Computed values

With r2SCAN, we obtain for CaO2Y [P4/nmm, no. 129] a density of 4.87 g/cm³, an energy relative to competing phases of 106 meV atom⁻¹, a crystal binding energy relative to isolated atoms of 6.09 eV atom⁻¹ and a total DOS at the Fermi energy of 0.16 per eV per atom.
With r²SCAN+rVV10, we obtain for AlF31Mg7OZn8 [Cm, no. 8] a density of 4.16 g/cm³, an energy relative to competing phases of 27 meV atom⁻¹ and a crystal binding energy relative to isolated atoms of 4.46 eV atom⁻¹.
Calculations on ordered Ta4Se0.5S0.5 [Cm, no. 8] with r2SCAN yield a density of 14.24 g/cm³, an energy relative to competing phases of 76 meV atom⁻¹, a crystal binding energy relative to isolated atoms of 7.22 eV atom⁻¹ and a total DOS at the Fermi energy of 0.73 per eV per atom.
With PBEsol, we obtain for Li3Ni2 [R-3m] a density of 3.78 g/cm³, an energy relative to competing phases of 65 meV atom⁻¹ and a total DOS at the Fermi energy of 0.58 per eV per atom.
With r²SCAN+rVV10, we obtain for MoRbSe32Sn30 [P1, no. 1] a density of 5.98 g/cm³, an energy relative to competing phases of 34 meV atom⁻¹ and a crystal binding energy relative to isolated atoms of 3.56 eV atom⁻¹.
Calculations on Ag2GeMgS4 [I-4, no. 82] with r2SCAN yield a density of 4.09 g/cm³, an energy relative to competing phases of 3 meV atom⁻¹ and a crystal binding energy relative to isolated atoms of 3.55 eV atom⁻¹.
With HSE06, we obtain for Cu6PtO8 [P2/m] a density of 6.29 g/cm³ and an energy relative to competing phases of 105 meV atom⁻¹.
Calculations on HgTeTh2 [Fm-3m, no. 225] with r²SCAN+rVV10 yield a density of 11.73 g/cm³, an energy relative to competing phases of 180 meV atom⁻¹, a crystal binding energy relative to isolated atoms of 4.60 eV atom⁻¹ and a total DOS at the Fermi energy of 1.07 per eV per atom.
With r²SCAN+rVV10, we obtain for zinc cyanamide [I-42d, no. 122] a density of 3.41 g/cm³, an energy relative to competing phases of -122 meV atom⁻¹ and a crystal binding energy relative to isolated atoms of 4.90 eV atom⁻¹.
Calculations on MnC2H3PO6·2H2O [P2_1/c, no. 14] with r²SCAN+U+rVV10 yield a density of 2.47 g/cm³ and an energy relative to competing phases of 94 meV atom⁻¹.
With r²SCAN+rVV10, we obtain for ikunolite (Bi4S3) [R-3m, no. 166] a density of 7.76 g/cm³, an energy relative to competing phases of 42 meV atom⁻¹, a crystal binding energy relative to isolated atoms of 3.06 eV atom⁻¹ and a total DOS at the Fermi energy of 0.12 per eV per atom. When it is measured, the density is 7.97 g/cm³ (ikunolite, natural mineral, about 8% of S replaced by Se, X-ray cell).
With r²SCAN+rVV10, we obtain for F2GaH5N2 [Pc, no. 7] a density of 3.12 g/cm³ and a crystal binding energy relative to isolated atoms of 3.75 eV atom⁻¹.
With r2SCAN, we obtain for K2N8Ta5 [P2/m, no. 10] a density of 9.59 g/cm³, an energy relative to competing phases of 118 meV atom⁻¹, a crystal binding energy relative to isolated atoms of 6.41 eV atom⁻¹ and a total DOS at the Fermi energy of 0.25 per eV per atom.
Calculations on As2CaO6 [P-31m, no. 162] with r²SCAN+rVV10 yield a density of 4.64 g/cm³ and a crystal binding energy relative to isolated atoms of 4.83 eV atom⁻¹.
Calculations on NbO7Y3 [R-3m, no. 166] with r2SCAN yield a density of 5.46 g/cm³ and a crystal binding energy relative to isolated atoms of 7.01 eV atom⁻¹.
With r2SCAN, we obtain for Fe4Ge2Na [P4_2/mnm, no. 136] a density of 6.16 g/cm³, an energy relative to competing phases of 168 meV atom⁻¹, a crystal binding energy relative to isolated atoms of 3.87 eV atom⁻¹ and a total DOS at the Fermi energy of 0.47 per eV per atom.